Simulation summary

formula & symmetry & functional & enthalpy of formation [eV atom⁻¹] \\
\hline
mercury bromide HgBr$_{3}$ & C2 & PET-OMat-S (machine-learned potential) & -0.50 \\
Hf-Fe-Sn compound Hf$_{3}$Fe$_{4}$Sn & R$\bar{3}$m & HSE06 & 0.13 \\